Crystal & Case & Theory & Remark & Result \\
\hline
the reaction N2H4* → 2 NH2* on Ir(211) precovered with 1.6 (Cp) per nm² & 1.82 nm² cell & RPBE//rev-vdW-DF2 & - & forward barrier E$_a$,fwd, referenced to the adsorbed reactant 0.11 eV; activation energy of the reverse reaction from the separately adsorbed products 2.62 eV \\
Cl elimination from adsorbed SiHCl$_3$ to adsorbed SiHCl$_2$ on Si-terminated CoSi$_2$(111) carrying 4.0 Cp/nm² & supercell area of 1.49 nm² & RPBE//rev-vdW-DF2 & the layer has a lower arrangement that the search missed; the barrier may be too low, as DFT didn't follow the whole path; the reactant is unbound in this method, so this means little & forward barrier E$_a$,fwd, referenced to the adsorbed reactant 2.31 eV \\
reaction Rh(acac)(cod)* → Rh(acac)* + cod* on Rh(111) precovered with 5.7 CO per nm² & 1.57 nm² cell, acac: acetylacetonate, cod: 1,5-cyclooctadiene & r²SCAN+rVV10//rev-vdW-DF2 & the same calculation in rev-vdW-DF2 missed its lab check on clean surfaces' barriers; only an estimate, as no saddle converged; the slab's lower magnetic state isn't used & forward barrier E$_a$,fwd, referenced to the adsorbed reactant 2.65 eV; energy of the activated complex relative to the reactant in the gas phase -1.10 eV \\
MoO$_2$I$_2$(ads) → MoO$_2$I(ads) + I(ads) on Mo(321) at an Al precoverage of 5.4 nm⁻² & supercell area of 1.11 nm² & rev-vdW-DF2 & this method missed its lab check on clean surfaces' barriers; it may split as it lands & forward barrier E$_a$,fwd, referenced to the adsorbed reactant 0.25 eV \\
the reaction Al(dmap)I2* → AlI2* + dmap* on Al-terminated NiAl(100) & dmap: 1-dimethylamino-2-propoxide & RPBE//rev-vdW-DF2 & close to its periodic image, so may depend on the cell's size & forward barrier E$_a$,fwd, referenced to the adsorbed reactant 0.58 eV; energy of the activated complex relative to the reactant in the gas phase -0.62 eV \\
elementary step Si$_3$H$_8$* → SiH$_3$SiHSiH$_3$* + H* at the Si/Ti-terminated (0001) surface of Ti$_5$Si$_3$ & - & r²SCAN+rVV10//rev-vdW-DF2 & the same calculation in rev-vdW-DF2 missed its lab check; run without spin, with rev-vdW-DF2's change with spin added; the program warned about an electronic state; it probably has a faster way to split & forward barrier E$_a$,fwd, referenced to the adsorbed reactant 0.31 eV; energy of the activated complex relative to the reactant in the gas phase -2.43 eV \\
Ru(CO)$_5$(a) → Ru(CO)$_4$(a) + CO(a) on the ruthenium (0001) surface & - & optB88-vdW//rev-vdW-DF2 & the same calculation in rev-vdW-DF2 missed its lab check; a ligand is bound by another atom than usual; it probably has a faster way to split & forward barrier E$_a$,fwd, referenced to the adsorbed reactant 0.01 eV \\
elementary step SiH$_3$N(CH$_3$)$_2$* → SiH$_2$N(CH$_3$)$_2$* + H* on NiSi$_2$(111) (Si termination) with PF$_3$ pre-adsorbed at 1.7 per nm² & supercell area of 1.15 nm² & r²SCAN+rVV10//rev-vdW-DF2 & the same calculation in rev-vdW-DF2 missed its lab check on clean surfaces' barriers; an adsorbed state may be short-lived; the barrier may be too high, as the path starts above the reactants' lowest state; the saddle has no imaginary mode on a rigid slab & forward barrier E$_a$,fwd, referenced to the adsorbed reactant 0.35 eV \\
surface reaction Al(CH$_3$)$_2$F* → Al(CH$_3$)F* + CH$_3$* over Al-terminated D0_23-ZrAl$_3$(110) & - & optB88-vdW//rev-vdW-DF2 & the same calculation in rev-vdW-DF2 missed its lab check & forward barrier E$_a$,fwd, referenced to the adsorbed reactant 0.00 eV; energy of the activated complex relative to the reactant in the gas phase -1.51 eV \\
decomposition of adsorbed MoOCl$_3$ to adsorbed MoOCl$_2$ and adsorbed Cl on silicon-terminated Mo$_3$Si(110) with 17.7 preadsorbed silicon atoms per square nanometer & supercell area of 1.35 nm² & r²SCAN+rVV10//rev-vdW-DF2 & the same calculation in rev-vdW-DF2 missed its lab check on clean surfaces' barriers; the surface itself rearranges; an adsorbed state may be short-lived; the layer rearranges into a higher form than its reference, and a lower one may exist; the search may have missed a lower arrangement of the layer; only an estimate, as no saddle converged; the top lies below the separated reactants or products & forward barrier E$_a$,fwd, referenced to the adsorbed reactant -0.07 eV \\
decomposition of adsorbed TiCl$_4$ to adsorbed TiCl$_3$ and adsorbed Cl on silicon-terminated C54 TiSi$_2$(111) with 17.6 preadsorbed hydrogen atoms per square nanometer & supercell area of 1.36 nm² & RPBE//rev-vdW-DF2 & the surface itself rearranges; the layer has a lower arrangement that the search missed; the barrier may be too high, as the path starts above the reactants' lowest state; the search may have missed a lower arrangement of the layer; may include a further rebuilding of the surface; the reactant is unbound in this method, so this means little & forward barrier E$_a$,fwd, referenced to the adsorbed reactant 1.00 eV \\
the reaction Si2H6* → 2 SiH3* on Co/Si-terminated CoSi(100) precovered with 13.7 Si per nm² & 1.17 nm² cell & r²SCAN+rVV10//rev-vdW-DF2 & the same calculation in rev-vdW-DF2 missed its lab check on clean surfaces' barriers; the slab's lower magnetic state isn't used & forward barrier E$_a$,fwd, referenced to the adsorbed reactant 0.96 eV; activation energy of the reverse reaction from the separately adsorbed products 2.27 eV; energy of the activated complex relative to the reactant in the gas phase 0.56 eV \\
reaction Al(C2H5)2(acac)* → Al(C2H5)(acac)* + C2H5* on Al/Ru-terminated RuAl(110) & acac: acetylacetonate & rev-vdW-DF2 & this method missed its lab check & forward barrier E$_a$,fwd, referenced to the adsorbed reactant 0.07 eV; energy of the activated complex relative to the reactant in the gas phase -2.47 eV \\
reaction Cu(Me-amd)* → Cu(CH3NC(CH3)NCH2)* + H* on Al-terminated θ-CuAl2(001) precovered with 2.7 CH3CH(CH2)CH3 per nm² & 1.46 nm² cell, Me-amd: N,N'-dimethylacetamidinate & optB88-vdW//rev-vdW-DF2 & the same calculation in rev-vdW-DF2 missed its lab check on clean surfaces' barriers; the surface itself rearranges; the layer rearranges into a higher form than its reference, and a lower one may exist; the search may have missed a lower arrangement of the layer & forward barrier E$_a$,fwd, referenced to the adsorbed reactant 0.93 eV; energy of the activated complex relative to the reactant in the gas phase -3.67 eV; change in transition-state energy from the clean surface, with both energies relative to the gas 0.18 eV \\
reaction ScCp2Cl* → ScCpCl* + (Cp)* on Al/Sc-terminated Al3Sc(111) precovered with 3.4 CH3CH(CH2)CH3 per nm² & supercell area of 2.03 nm² & rev-vdW-DF2 & this method missed its lab check on clean surfaces' barriers; DFT didn't follow the whole path & forward barrier E$_a$,fwd, referenced to the adsorbed reactant 2.58 eV; energy of the activated complex relative to the reactant in the gas phase 2.06 eV \\
HCHO(ads) → CH$_2$(ads) + O(ads) on Al/Cu-terminated η2-CuAl(001) in the b < c < a axis setting & - & optB88-vdW//rev-vdW-DF2 & the same calculation in rev-vdW-DF2 missed its lab check & forward barrier E$_a$,fwd, referenced to the adsorbed reactant 0.86 eV; energy of the activated complex relative to the reactant in the gas phase -1.46 eV \\
dissociation of adsorbed SiH$_3$CH$_3$ into adsorbed SiH$_2$CH$_3$ and adsorbed H on the Si-terminated (011) surface of PtSi (b < a < c setting) precovered with 15.8 Si per nm² & supercell area of 1.58 nm² & rev-vdW-DF2 & this method missed its lab check on clean surfaces' barriers; the surface itself rearranges; the search may have missed a lower arrangement of the layer & forward barrier E$_a$,fwd, referenced to the adsorbed reactant 0.73 eV; energy of the activated complex relative to the reactant in the gas phase 0.39 eV \\
*C$_2$H$_5$ → *CH$_3$CH + *H on Ni$_2$Al$_3$(10-11) (Al-terminated) & - & RPBE//rev-vdW-DF2 & - & forward barrier E$_a$,fwd, referenced to the adsorbed reactant 1.52 eV \\
WSi$_2$(112) surface reaction Si$_2$H$_6$* → SiH$_3$SiH$_2$* + H* (tetragonal structure, Si-terminated slab, 14.5 at./nm² of preadsorbed Si) & supercell area of 1.24 nm² & r²SCAN+rVV10//rev-vdW-DF2 & the same calculation in rev-vdW-DF2 missed its lab check on clean surfaces' barriers; the surface itself rearranges; the layer rearranges into a lower form than its reference; an adsorbed state may be short-lived; the search may have missed a lower arrangement of the layer & forward barrier E$_a$,fwd, referenced to the adsorbed reactant 0.38 eV \\
SiH$_3$Cl* dissociation into SiH$_2$Cl* and H* on the Si-terminated (112) surface of tetragonal MoSi$_2$ with 6.5 preadsorbed Br atoms per nm² & supercell area of 1.24 nm² & optB88-vdW//rev-vdW-DF2 & the same calculation in rev-vdW-DF2 missed its lab check on clean surfaces' barriers; the surface itself rearranges; the layer has a lower arrangement that the search missed; the barrier may be too high, as the path starts above the reactants' lowest state; the layer rearranges into a higher form than its reference, and a lower one may exist & forward barrier E$_a$,fwd, referenced to the adsorbed reactant 1.10 eV \\
dissociation of adsorbed SiH$_2$Cl$_2$ into adsorbed SiH$_2$Cl and adsorbed Cl on the Si-terminated (011) surface of IrSi (b < a < c setting) precovered with 7.6 Si per nm² & supercell area of 1.57 nm² & r²SCAN+rVV10//rev-vdW-DF2 & the same calculation in rev-vdW-DF2 missed its lab check on clean surfaces' barriers & forward barrier E$_a$,fwd, referenced to the adsorbed reactant 0.47 eV; energy of the activated complex relative to the reactant in the gas phase 0.01 eV \\